At the r2SCAN+DMFT at 600 K with a fixed double counting level, Be1 Fe3 Ta2 (space group R3̄m, No. 166) shows a DMFT-calculated visible light transmission (VLT) through a 10 nm metal layer of 14 %, a PM-phase bandgap Eg in the DMFT calculation of optical spectra of 0.0 eV, a DMFT optical spectral weight below 0.5 eV relative to band theory of 88 %, an absorption coefficient at a wavelength of 5000 nm from dynamical mean-field theory of 31.6 per μm, a DMFT reflectance at 5000 nm of 86 % and a solar absorptance αs of a planar surface (DMFT) of 34 %.